Calculated properties

Compound; Space group; System; Method; Remark; Result; experimental value
Mn21Au2C6; R3m; far pair; GGA-PBEsol; doubtful; "lattice constant a 7.389 Å; unit cell dimension c 17.88 Å; shortest Au···Au pair distance d_min 4.310 Å"; -
1T-VS2; P-3m1; -; r2SCAN+D3(BJ); -; "lattice constant a 3.248 Å; unit cell dimension c 5.701 Å"; a = 3.29, c = 5.66 Å (octahedral, metal-rich sample)
Pb6Se5Te; P-3m1; sodium substitutional on lead (site 1 of 3), 1 in 18; r²SCAN; -; "lattice constant a 4.384 Å; unit cell dimension c 21.62 Å; mean dopant–neighbour distance over the 6 closest atoms 3.086 Å; change in average atomic volume -1.238 %"; -
Ag2HgGeS2Se2; P1; -; GGA-PBEsol; -; "lattice constant a 5.722 Å; cell parameter along the b axis 5.775 Å; unit cell dimension c 7.059 Å; density 6.157 g/cm^3; average nearest-neighbor distance ⟨dNN⟩ 2.384 Å; average nearest-neighbor distance around S (CN = 4) 2.450 Å"; -
Pt5ZnAs; P4/mmm; aluminum substitutional on arsenic, 1 in 4; r²SCAN; -; "lattice constant a 3.915 Å; unit cell dimension c 7.138 Å; mean dopant–neighbour distance over the 8 closest atoms 2.511 Å; change in average atomic volume -0.204 %"; -
TaNbWAl9; Fmm2; zinc substitutional on aluminum (next to 8 Al, 2 Nb, 1 Ta and 1 W), 1 in 27; r²SCAN; -; "lattice constant a 5.396 Å; cell parameter along the b axis 8.440 Å; unit cell dimension c 16.19 Å; mean dopant–neighbour distance over the 12 closest atoms 2.794 Å; change in average atomic volume -0.214 %"; -
PbSnSe2; P-1; -; GGA-PBEsol; -; "lattice constant a 4.250 Å; cell parameter along the b axis 7.374 Å; unit cell dimension c 11.24 Å"; -
SrHfP2; R3m; antimony substitutional on phosphorus (6-fold site), 1 in 14; r²SCAN; -; "lattice constant a 3.909 Å; unit cell dimension c 21.35 Å; mean dopant–neighbour distance over the 6 closest atoms 2.986 Å; change in average atomic volume 2.317 %"; -
ScRuIn; I4mm; -; r²SCAN; -; "lattice constant a 3.363 Å; unit cell dimension c 9.590 Å; density 7.986 g/cm^3; average nearest-neighbor distance ⟨dNN⟩ 2.776 Å; minimum interatomic distance 2.741 Å"; -
La8IrPt5; I-4; -; r²SCAN; -; "lattice constant a 9.092 Å; unit cell dimension c 9.204 Å"; -
InGa4NAs4; R3m; Al substituting for Ga (site 1 of 4), 1 in 16; r²SCAN; -; "lattice constant a 3.919 Å; unit cell dimension c 47.83 Å; mean dopant–neighbour distance over the 4 closest atoms 2.425 Å; change in average atomic volume 0.036 %"; -
bcc V; -; germanium on a lattice site, 1 in 32; r²SCAN; -; "lattice constant a 2.987 Å; mean dopant–neighbour distance over the 8 closest atoms 2.646 Å; change in average atomic volume 0.081 %"; -